When the Zr-Sc-Sn compound Zr₃Sc₃Sn₂ (Fmmm, #69) is calculated with DFT (r2SCAN), the enthalpy of formation is -0.42 eV per atom.
We ran hybrid DFT (HSE06) on a Sn-for-Sb substitution (Sn_Sb) in YCd₂SbO₆ (R3, #146) (1 of 4 replaced) and found that its net μ_spin per cell is 1 μ_B and its maximum local spin moment is 0.190 μ_B.
We ran optB88-vdW on a Bi-for-Pb substitution (Bi_Pb) (site 2 of 3) in Pb₄SeTe₃ (Pmmm, #47) (1 of 16 replaced) (remark: doubtful) and found that its substitutional energy is 0.88 eV.
When a Hg-for-Au substitution (Hg_Au) (next to 2 Br) in Au₄FBr₃ (Cmm2, #35) (1 of 16 replaced) is calculated with rVV10, the theoretical largest energy gap near the Fermi level is 0.522 eV and the theoretical highest occupied to lowest unoccupied eigenvalue gap is 0.000 eV.
When a BeCd₂SeTe₂(010) slab (Imm2, #44) (8.5 Å thin film) is calculated with TASK, the ionization energy is 5.24 eV.
We ran DFT (LDA) on the (100) surface plane of strontium indium iodide SrIn₂I₄ (C2/m, #12) (18.2 Å thin film) and found that its electron affinity (EA) is 3.44 eV.
When the (10-10) surface plane of Ir-Pd compound Ir₅Pd (P-3m1, #164) (7.0 Å thin film) is calculated with DFT (PBEsol), the electron work function is 5.29 eV.
When a (11-20) thin film of francium lutetium sulfide FrLuS₂ (~8 Å thick, indexed on the ordered crystal's axes, outermost Fr replaced by K) is calculated with DFT (PBEsol), the ionization energy is 4.54 eV.
We ran hybrid DFT (HSE06) on a (110) film of SrCa2Al (about 8 Å thick (on the ordered crystal's own axes), with Y for the outermost Ca) and found that its density of electronic states g(E) within roughly 0.2 eV on either side of the Fermi level is 0.774 states/eV per atom.
When neutral interstitial H (Hᵢ) in Sb₄Se₃ (R-3m, #166) (28-atom host supercell) is calculated with r2SCAN+D3(BJ), the maximum host-atom displacement is 0.792 Å.
When Ag substituting for Ir (site 2 of 2) in WFeIr6 (P4/mmm) (1 in 24) is calculated with DFT (PBEsol), the lattice parameter a is 5.407 Å, the cell parameter along the c axis is 3.832 Å, the average distance from the dopant site to its 12 nearest neighbors is 2.741 Å and the per-atom volume change ΔV/V0 is 0.503 %.
When the (001) surface plane of yttrium platinum germanide YPt₄Ge (Pmma, #51) (6.8 Å thin film) is calculated with r2SCAN+SOC, the electron work function is 3.57 eV.